[r2SCAN+U] Zn3Mn9O16 (P-4m2), (001)-oriented surface, on: anion: E_ads(H) on an anion = -0.91 eV
[DFT (r2SCAN)] orthorhombic bismuth chromite, (100)-oriented surface, on: anion: E_ads(H) on an anion = -0.29 eV
[DFT (r2SCAN)] orthorhombic tin tungstate, (010)-oriented surface: E_ads(H) on an anion = 0.06 eV
[r2SCAN+U] SrNi2(AsO4)2 (R-3), (0001) surface: E_ads(H) on an anion = 0.77 eV